Formula, Space group, Case, Method, Remark, Result
Cs₃SO₄F, "P-43m, no. 215", "Se at the F position, 1 out of 4", LDA, "doubtful: differences from other cells or methods may come from unequal k-meshes, smearings or other settings", maximum atom-resolved spin moment 0.678 μ_B
MgZnS₂(0 1 0), "Pnma, no. 62", thickness t = 9.1 Å, HISS, -, valence band maximum below the vacuum level 6.89 eV
In₃Ga₃AlAs₇, "Cm, no. 8", "Zn at the Ga position (site 2 of 3), 1 out of 9", r2SCAN+rVV10, doubtful, substitutional energy 0.71 eV
ScTl₂BiS₄, "P2/m, no. 10", "neutral S-on-Bi antisite defect, 32-atom cell, chemical potentials of the pure elements", HSE06, doubtful: it includes the strain energy of another functional's geometry, formation energy E_f 2.98 eV
Fr₂WBr₆(1 1 1), "Fm-3m, no. 225", thickness t = 6.2 Å, PBEsol, -, work function Φ 3.98 eV
CaIn₅O₈, "F-43m, no. 216", "neutral Ca vacancy defect, 56 atoms per supercell", r2SCAN+D3(BJ)-ATM, -, average DOS within approximately ±0.4 eV of the Fermi level 0.040 states/eV per atom
Mo₄Cr₅(1 1 0), "I4/mmm, no. 139", thickness t = 12.6 Å, HSEsol, -, average DOS within approximately ±0.2 eV of the Fermi level 0.555 states/eV per atom
MnP-type WP, Pnma, "Br substituting for P, 1 in 16", PET-OMAD-S (machine-learned potential), -, substitutional energy 3.62 eV